DFT results

[r2SCAN+rVV10] P-3m1 HfS2(0001) on top of P6_3/mmc Na3P(0001): work of separation = 0.55 J/m², shortest distance across = 2.79 Å, interface dipole = 2.39 eV
[r2SCAN+rVV10] I4/mcm Co2B(101) on top of P6_3mc AlN(10-10) (remark: this method failed a lab check: work of separation): work of separation = 2.50 J/m²
[r2SCAN+rVV10] Cmc2_1 Cs2S3(110) on top of P2_1/c Ba3P14(011): work of separation = 0.38 J/m², shortest distance across = 3.05 Å, interface dipole = -1.00 eV
[r2SCAN+rVV10] Fm-3m Cu(110) on top of Pm-3m FeCo(110): work of separation = 3.60 J/m², shortest distance across = 2.33 Å, contact potential = -0.50 eV
[r2SCAN+rVV10] P4/nmm CaHI(001) on P42/mnm ZnSb2O6(100): work of separation = 0.21 J/m², shortest distance across = 3.03 Å, interface dipole = -0.37 eV
[r2SCAN+rVV10] Cmcm TiSi2(010) on top of P4mm PbTiO3(100) (remark: this method failed a lab check: work of separation): work of separation = 2.00 J/m²
[r2SCAN+rVV10] Fm-3m YSe(100) on top of P2_1/m MoTe2(001): work of separation = 0.88 J/m², shortest distance across = 3.02 Å, contact potential = -2.07 eV
[r2SCAN+rVV10] ZnWO4(010)/Sb(0001) interface (remark: this method failed a lab check: a work of adhesion's change between two substrates): work of separation = 0.36 J/m², work of adhesion (at most twice the metal's surface energy) = 0.36 J/m²
[r2SCAN+rVV10] Ir(001) on HfO2(111) (baddeleyite structure) (remark: this method failed a lab check: a work of adhesion's change between two substrates): work of separation = 1.60 J/m², work of adhesion (at most twice the metal's surface energy) = 1.60 J/m², contact angle = 123 degrees
[r2SCAN+rVV10] Pnma YF3(010) on top of Imma SiB3(010): work of separation = 0.50 J/m², shortest distance across = 1.91 Å, interface dipole = -0.81 eV
[r2SCAN+rVV10] Ni(111) on Pb-ended PbTiO3(100) (tetragonal perovskite structure) (remark: this method failed a lab check: a work of adhesion's change between two substrates): work of separation = 1.14 J/m², work of adhesion (at most twice the metal's surface energy) = 1.14 J/m², contact angle = 123 degrees
[r2SCAN+rVV10] P-3m1 Ta2C(0001) on top of P-3m1 Sb2Te(0001): work of separation = 2.24 J/m², shortest distance across = 2.73 Å, contact potential = 0.65 eV